Calculated properties

Pd₄Al₃Ga₃ in Pc
functional: PET-OMAD-S (machine-learned potential)
incompressibility: 126 GPa

Co₄Cu₃ in R-3m
functional: DFT (PBEsol)
D(E) averaged from about 0.2 eV below to about 0.2 eV above EF: 0.691 states/eV per atom
spin polarization P close to the Fermi level: -52.63 %
largest single-site spin moment (m_max): 1.628 Bohr magnetons

Mn₂InN in P6₃/mmc
functional: DFT (PBEsol)
remark: not the ground state
net spin moment: 0.81 μB per atom

AgNaIn2Te4 in I-42m, on the lattice of AgCuIn2Te4
functional: M06-HF
computed lowest direct bandgap: 5.978 eV
median optical excitation energy: 10.11 eV